Formula	System	Method	Remark	²⁹Si A-tensor principal component of least magnitude [MHz]	Median-magnitude eigenvalue of A(²⁹Si) [MHz]	²⁹Si HF tensor principal value Aii (largest in magnitude) [MHz]
4H-carborundum	substitutional cadmium impurity at the silicon site, 4H polytype, charge -1, spin 1/2, on the hexagonal site of Si, about C1 symmetry, nucleus: Si with 4 C at 1.84 to 1.89 Å, 1.84 Å from the atom with the most spin, mean of 2 alike	HSE	the isotropic part lacks core polarization	22.8	23.5	23.8